First-principles data

crystal, space group, case, functional, remark, result
an O vacancy near the interface of amorphous SiO2 on amorphous InGaZnO4, -, "1.2 Å into the amorphous InGaZnO4 from interface 2, at a site bonded to 3 In", r2SCAN, one site in one model; includes a wider rearrangement of the stack; not converged with the cell's size; a lower structure may be missing; the same calculation in HSE06 missed its lab check, effective correlation energy U_eff at charge state +1 -0.72 eV
clean monoclinic HfO2(-111) slab, -, "Cl atom (in Cl2Hf; bonded to Hf, and to Hf of the surface) of the adsorbed product of the step HfCl3* → HfCl2* + Cl* (earlier: HfCl4 dissociates at its bond to Cl), θ = 0.76 nm⁻²", PBEsol ΔSCF on r2SCAN+rVV10 geometries, not checked against measurements; the product may have lower forms, Cl 2p3/2 core-level shift with respect to Hf-bound Cl in gaseous HfCl4 -2.33 eV
am-InGaZnO4, -, "O atom (bonded to 1 In, 2 Ga and 1 Zn; 2.78 Å from the defect) at an O vacancy holding two H (charge +2; as one H on metal and a hydroxyl; the missing O was bonded to 2 Ga and 1 Zn; nearest metals Ga at 1.8 Å, Ga at 1.9 Å, Zn at 2.5 Å, Zn at 3.9 Å and Ga at 3.9 Å)", LAK on r2SCAN geometries, such values missed their lab check; a learned potential made the glass, ¹⁷O quadrupolar coupling constant C_Q 3.43 MHz
interstitial O in amorphous In-Ga-Zn oxide (In:Ga:Zn = 5:1:6), -, "at a site where it rests at charge 0 as a peroxide ion, with O bonded to In at 2.24 Å, In at 2.31 Å, Zn at 2.42 Å, and O bonded to In at 2.20 Å, In at 2.31 Å, In at 2.35 Å", HSE06 (relaxed in HSE06), "a learned potential made the glass; not checked against measurements, and a related check on crystals missed; one site in one model", acceptor level (0/-) below E_c 0.18 eV; double acceptor level (-/2-) below E_c 1.11 eV; transition level (0/2-) above E_v 1.59 eV; acceptor level (0/-) above E_v 2.06 eV; double acceptor level (-/2-) above E_v 1.13 eV
Co2ZrSi2, I4/mmm, -, r2SCAN + Boltzmann transport with electron-phonon scattering, this method missed its lab check on Hall coefficients for a constant mean free path, "295 K ordinary Hall coeff. (low field, B along a, − for electrons, + for holes) 1.66 ×10⁻¹⁰ m³/C; low-field ordinary Hall coeff. (295 K, B ∥ c, n-type negative) 2.18 ×10⁻¹⁰ m³/C; orientation-averaged normal Hall coefficient at 295 K (low field, negative for n-type conduction) 1.83 ×10⁻¹⁰ m³/C; phonon-limited μ_H at 295 K (from directional averages) 15 cm²/Vs"
C-type lanthanum(III) oxide, -, Li(i), DD-RSH-CAM, r2SCAN misplaces the host's 4f levels; a lower state may be missing; a less sure level; may be too shallow; the host's gap may be too wide; this method missed its lab check, donor level (+/0) above E_v 5.32 eV; donor level (+/0) below E_c 0.89 eV
"Mo(110), with half a layer of O in threefold hollows (2×1)", -, "C atom (bonded to H and 2 C, and to 2 Mo of the surface) of intact adsorbed MgCp2, coverage 0.89 per nm²", RPBE ΔSCF on r2SCAN+rVV10 geometries, "not checked against measurements; partly dissociated, with a bond stretched by over 18%", "core-level C 1s binding-energy shift (relative to C bonded to H, 2 C and Mg in gaseous MgCp2, after adding the adsorbate-free surface's work function) -0.87 eV"
Ru(0001) (clean surface), -, "reaction MoCl5 → MoCl5* (between the inhibitors) at a full inhibitor layer of ethanol (bound by EtOH → C2H5O* + ½ H2; 5.7 per nm²), 1.57 nm² surface unit cell", r2SCAN+rVV10, "not checked against measurements; the adsorbed precursor is ionized, so this holds only at about one per cell; the inhibitors move aside, over an unknown barrier; the top may be a constrained point on the way into the layer", activation barrier from the adsorbed state 0.22 eV
"OH-containing amorphous SiO2 (OH/Si molar ratio 1/6, cell composition Si36O75H6)", -, "reaction Si-O + HCl → Si-Cl + H-O of one molecule with one Si-O bond, prior to gas exposure, at one typical 1.64 Å bond between the Si to be attacked (bound to 4 O) and the leaving O (bound to 2 Si, bond angle 132°)", r2SCAN+rVV10, the glass is a bond-switching model, net charge on the attacked Si by Bader partitioning 3.27 e; Bader charge q(O) of the leaving atom -1.63 e
dissociation of adsorbed SiI3OC(CH3)(CHC(CH3)(O)) into adsorbed SiI2OC(CH3)(CHC(CH3)(O)) and an adsorbed I atom on the Si-terminated (111) surface of CoSi2, -, -, rev-vdW-DF2, "this method missed its lab check; a lower, chelated state may have been missed", "forward barrier E_a,fwd, referenced to the adsorbed reactant 0.38 eV"
amorphous Al2O3 with 7.2 F per nm², -, "MoF6 adsorbed, 1.11 nm² cell", ωB97M-V//r2SCAN+rVV10, "not checked against measurements; a lower, reacted state exists; includes a rearrangement of the surface; one patch of a glass that a learned potential made; the slab has a lower form", "molecular adsorption energy, E(surface + molecule) − E(surface) − E(molecule) -2.10 eV"
electron attachment to an isolated AlH(SiH3) molecule with dissociation into neutral AlH and the SiH3⁻ anion, -, -, PBE0-D3(BJ)//ωB97X-D3(BJ), not checked against measurements, 0 K thermochemical threshold energy 0.36 eV
YRh3C, Pm-3m, r2SCAN structure, r2SCAN + Boltzmann transport with a constant relaxation time, this method missed its lab check on Hall coefficients for a constant mean free path; the mean Hall coefficient's sign depends on the scattering that is assumed, ordinary low-field Hall coefficient R_H at 295 K (negative for electrons) 39.9 ×10⁻¹⁰ m³/C
the reaction Al(CH3)2Cl* → Al(CH3)Cl* + CH3* on Al-terminated RuAl(100), -, -, RPBE//rev-vdW-DF2, -, "forward barrier E_a,fwd, referenced to the adsorbed reactant 0.79 eV; E_TS − E(gas-phase reactant) -0.10 eV"
"Ti-doped InGaZnO4 (R3m, 11.1% of Zn sites substituted, 1.4×10²¹ cm⁻³)", -, "crystal with Ga and Zn in separate layers, periodic array of neutral dopants, at the undoped r2SCAN lattice, site symmetry m", r2SCAN, not checked against measurements; the cell's shape limits the site symmetry, mean Ti nearest-neighbour bond length 2.001 Å; smallest interatomic separation between Ti and its nearest neighbors (NN) 1.899 Å; d_max(Ti–NN) 2.238 Å; off-centre displacement of titanium 0.12 Å; average first-shell distance around the replaced atom in the undoped lattice 1.987 Å
CH2C(CH2)NCCHN adsorbed on Ni-terminated δ-Ni2Si(100) (axes b < a < c), -, -, rev-vdW-DF2, -, total net Bader charge summed over the adsorbate atoms -1.25 e; Δφ on adsorption at 1.05 nm² per adsorbate -0.28 eV; top harmonic vibrational frequency of the adsorbed species 3077 1/cm
EtCpH adsorbed on Rh(211), -, EtCpH: 1-ethylcyclopentadiene, detailed balance with unit sticking on optB88-vdW//rev-vdW-DF2, the same calculation in rev-vdW-DF2 missed its lab check on binding energies, common logarithm of the desorption rate coefficient k_des in s⁻¹ at 200 °C -12.2; common logarithm of the desorption rate coefficient k_des in s⁻¹ at 300 °C -6.8; common logarithm of the desorption rate coefficient k_des in s⁻¹ at 400 °C -3.1
amorphous gallium zinc oxide with an atomic Ga:Zn ratio of 5:1, -, "O atom (bonded to 3 Ga; 2.66 Å from the defect) at an O vacancy holding two H (charge 0; as two H on metals; the missing O was bonded to 2 Ga and 2 Zn; nearest metals Zn at 1.8 Å, Ga at 2.0 Å, Ga at 2.1 Å, Zn at 2.3 Å and Ga at 3.3 Å)", r2SCAN, not checked against measurements; a learned potential made the glass; with the core hole its sign may differ, "O 1s binding energy shift without final-state effects, relative to the O average in the defect-free film 0.50 eV; initial-state ΔBE(O 1s) vs. the same atom without the defect 0.02 eV"
aqueous cleavage of the Si-O bond of Si(OH)3-OCH3 (a cluster model of deposited SiO2) by F⁻, -, "3 extra explicit H2O, [etchant] = 1 M, associative pathway", DLPNO-CCSD(T)/CBS//B3LYP-D4 plus ωB97M-V/SMD solvation, this method missed its lab check; the change with temperature is unreliable, "log10 k (Eyring, per bond, k in s⁻¹, 80 °C, 1 M etchant) 0.0"
reaction of H3PO4 with SiF3–OSi(OSiH3)3 (model compound for SiO2) that cleaves the Si–O linkage in aqueous solution, -, "1 M etchant, 3 more waters treated explicitly, associative channel, distinct from the lowest-lying path found", ωB97M-V/SMD//B3LYP-D4, this method missed its lab check, Δ‡G at 25 °C (greatest increase from the reactants or any preceding local minimum) 53.9 kJ/mol
Ni_i in amorphous SiO2, -, average of the lowest-energy sites of the cells, PBEsol on r2SCAN geometries, not checked against measurements; a learned potential made the glass, double donor level (2+/+) above E_v 0.77 eV
"model SiOCH: methylated a-SiO2, 2.8 Si-CH3 nm⁻², 1.4 OH nm⁻²", -, "reaction MeSH → SMe* + H* (by S-H scission, opening one of the surface's Si-O bonds; MeSH = methanethiol), surface cell area 1.45 nm², p = 10 Pa", transition-state theory on HSE06-D3(BJ)//r2SCAN+rVV10, "r2SCAN+rVV10 missed its lab check on sticking probabilities; one patch of a glass that a learned potential made; the product can fall back, so it assumes a further step that takes 1 s; the slab may have a lower form", "lg(r_net / s⁻¹) per site, competing pathways excluded, T = 150 °C -10.3; lg(r_net / s⁻¹) per site, competing pathways excluded, T = 250 °C -10.7; lg(r_net / s⁻¹) per site, competing pathways excluded, T = 350 °C -11.1; lg(r_net / s⁻¹) per site, competing pathways excluded, T = 450 °C -11.3"
β-Si3N4(0001) with 6.0 NH2 and 6.0 NH per nm², -, "band of the twist of CH2 bonded to C and Si (mixed with the rock of CH3 bonded to C; the lower in wavenumber of 2 such; one mode per cell) at the reacting site after the step N-H* + Si(nPr)Cl3 → N-Si(nPr)Cl2* + HCl, 1.5 nm² cell", r2SCAN+rVV10, such values missed their lab check in r2SCAN+rVV10; the product may have lower forms, harmonic frequency 1003 1/cm
amorphous indium zinc oxide with an atomic In:Zn ratio of 1:3, -, "In atom (bonded to 5 O; 2.58 Å from the defect) at interstitial H (charge +1; as a hydroxyl; nearest metals Zn at 2.5 Å, In at 2.6 Å, Zn at 2.6 Å, Zn at 2.6 Å and Zn at 2.6 Å)", LAK on r2SCAN geometries, "such values missed their lab check, which had only other elements; a learned potential made the glass", quadrupole coupling constant C_Q of ¹¹⁵In 276 MHz